ordered Ge0.75Si0.25 in R-3m, no. 166, neutral Ge on the Si site (GeSi), 32 atoms per supercell | HSE06@PBE | calculated widest gap near the Fermi level 0.730 eV | calculated gap between filled and empty levels 0.730 eV